Calculated properties

Q: What does PBEsol ΔSCF on r²SCAN+rVV10 geometries give for a Mo atom (in ClMoO2; bonded to 2 O and Cl, and to Ni of the surface) of the adsorbed product of the step MoO2Cl2 → MoO2Cl* + Cl* on clean Ni(111) (θ = 1.20 nm⁻²) (remark: its lab check passed, but had no case like this; its calibration, in a metal, may not carry over; the product may have lower forms; less sure for a transition metal in a compound)?
A: The core-level Mo 3d5/2 binding energy (from the Fermi level, calibrated to one measured line) is 229.33 eV.

Q: What does r²SCAN ΔSCF on r²SCAN+rVV10 geometries give for a surface Mo atom (bonded to 10 Mo, and to N of the adsorbate; 0.4 Å above the adsorbate-free surface's top heavy atom; one of 2 alike) beside intact adsorbed Mo(NtBu)2(NMe2)2 on bare Mo(110) (coverage 0.65 per nm²) (remark: its lab check passed, but had no case like this; at best metastable, as a reacted form is lower)?
A: The core-level Mo 3d5/2 binding energy (from the Fermi level, calibrated to one measured line) is 228.15 eV, the core-level Mo 3d5/2 binding-energy shift (relative to the substrate's own line) is 0.26 eV, the initial-state part of the Mo 3d5/2 shift (relative to the substrate's own line) is 0.35 eV and the final-state (screening) part of the Mo 3d5/2 shift (relative to the substrate's own line) is -0.09 eV.

Task: estimate the RPBE ΔSCF on r²SCAN+rVV10 geometries result for a Mo atom (bonded to 5 Cl, and to Si and Co of the surface) of intact adsorbed MoCl5 on pristine CoSi2(111) terminated by a complete Si–Co–Si triple layer (θ = 0.91 nm⁻²) (remark: its lab check passed, but had no case like this; its calibration, in a metal, may not carry over; at best metastable, as a reacted form is lower; about the mean of a spin-split line; less sure for a transition metal in a compound).
Answer: core-level Mo 3d5/2 binding energy (from the Fermi level, calibrated to one measured line) 228.22 eV